## (110) CaSc<sub>4</sub>Pd<sub>5</sub> surface [P4/mmm], 9.4 Å thick film
DFT-LDA results
density of states within about 0.2 eV of the Fermi energy: 0.640 states/eV per atom

## Ag<sub>7</sub>Te<sub>3</sub>Se [Cm], neutral antisite Te on the Ag sublattice (site 2 of 5), calculated in a cell of 33 atoms
GGA-PBEsol results
density of states within about 0.4 eV of the Fermi energy: 0.352 states/eV per atom

## Ca<sub>3</sub>As<sub>2</sub>P [P-62m], neutral vacancy on the P sublattice, calculated in a cell of 36 atoms
GGA-PBEsol results
density of states within about 0.4 eV of the Fermi energy: 0.148 states/eV per atom

## (100) MgLaSn surface [P4/nmm], 13.8 Å thick film
r²SCAN+SOC results
γ<sub>surf</sub>: 0.96 J m-2

## ScNi7 [P-6m2], neutral Ni vacancy (site 1 of 3), 24-atom cell, Sc-rich
rMS-RPBEl results
remark: doubtful: it includes the strain energy of another functional's geometry
E<sub>form</sub>: 1.95 eV

## Sn<sub>5</sub>Te<sub>6</sub> [C2/m]
MACE-MPA-0 (machine-learned potential) results
remark: without LO-TO splitting
highest phonon wavenumber at q = 0 (without LO–TO splitting): 125 1/cm

## HBiSe<sub>2</sub>O<sub>6</sub> [Cc], atomically thin sheet, 3-layer
r²SCAN+D3(BJ) results
m<sub>e</sub>*: 0.98 m₀

## Ca<sub>2</sub>IrInN [P4/mmm], Pt substituting for Ir, 1 out of 6
r²SCAN+rVV10 results
density of states within about 0.4 eV of the Fermi energy: 0.437 states/eV per atom

## NaBTiO4 [I-4], In substituting for B, 1 in 5
HSE results
calculated widest band gap in the vicinity of the Fermi level: 5.519 eV
calculated occupied-unoccupied gap: 5.519 eV

## Hf<sub>8</sub>CN<sub>7</sub> [P2/m], neutral native N interstitial, calculated in a cell of 32 atoms
r²SCAN results
density of states within about 0.4 eV of the Fermi energy: 0.209 states/eV per atom

## InBiO4 [P2/c]
AM05 results
calculated occupied-unoccupied gap: 0.000 eV

## Hf3Ni2SiGe3 [Cm]
HSE results
calculated band gap E<sub>g</sub>: 0.00 eV

## (001) MgLa<sub>2</sub> surface [Cmcm], 8.6 Å thick film
SCAN+rVV10 results
remark: doubtful: the cells may differ in a second way, such as a distortion that only some of them made, so their differences needn't come from the stated change
density of states within about 0.2 eV of the Fermi energy: 1.527 states/eV per atom

## (11-20) In<sub>4</sub>AlAs<sub>3</sub>Sb<sub>2</sub> surface [R3m], 8.7 Å thick film
GGA-PBEsol results
ionization energy: 4.85 eV

## (110) Mg<sub>3</sub>TiNi<sub>4</sub> surface [P4/mmm], 10.5 Å thick film
HISS results
electron work function: 3.98 eV

## SrW<sub>4</sub>O<sub>12</sub> [Im-3m], neutral interstitial H, 34 atoms per supercell, pure elements as reference
GGA-PBEsol results
remark: doubtful: the cell's symmetry or starting geometry may have kept it from a lower structure
E<sub>form</sub>: 3.12 eV